DFT results

## GdPdSn (P-62m), on the lattice of GdPdAl
DFT (r2SCAN) results
transverse wave speed cT in a polycrystalline solid: 2.235 km s⁻¹
Debye temperature from elastic wave velocities: 274.5 K

## Ag4Cu2Sn2SOTe6 (Cm)
MACE-MPA-0 (machine-learned potential) results
Voigt–Reuss–Hill shear modulus: 9.89 GPa
E_VRH: 27.37 GPa
Poisson's ratio (Hill): 0.384
longitudinal wave speed cL in a polycrystal: 2.968 km s⁻¹
transverse wave speed cT in a polycrystalline solid: 1.288 km s⁻¹
Debye temperature from elastic wave velocities: 142.6 K

## CaSnAs2O8 (C2/m)
DFT (PBEsol) results
remark: without LO-TO splitting
maximum zone-center phonon frequency (no LO-TO splitting): 919 1/cm

## ThRhAs (P4/nmm)
DFT (PBEsol) results
volume: 22 Å3/atom

## Pb2Hf7O16 (R-3), +3.6% shear strain between [1-100] and [0001]
DFT (PBEsol) results
calculated band gap Eg: 3.3 eV

## TaCu (P2_1/m), on the lattice of TaRh
DFT (r2SCAN) results
⟨dNN⟩: 2.684 Å
mean bond length between the Cu site and its 12 nearest neighbours: 2.816 Å

## AgAuS (P1), P1 order with 62% unlike pairs
r2SCAN+D3(BJ) results
volume: 23 Å3/atom

## C14H8O2 (P21/c)
rVV10 results
directionally averaged hole effective mass (harmonic mean): 4.221 m0

## ordered InP0.2As0.8 (Imm2), +2.25% biaxial strain in the (100) plane
PET-OMat-S (machine-learned potential) results
strain energy per atom: 9.246 meV/atom
average of the two in-plane principal stresses (tension taken as positive): 2.194 GPa

## LiRuNiGa (F-43m)
DFT (PBEsol) results
cell parameter a: 5.776 Å
mass density: 8.148 g/cc
⟨dNN⟩: 2.501 Å

## Sr3Bi2O4Te2 (R-3m)
DFT (LDA) results
directionally averaged hole effective mass (harmonic mean): 0.209 m0

## SnPb2Si13 (P-42m), +1.2% biaxial strain in the (001) plane
DFT (r2SCAN) results
volume: 23 Å3/atom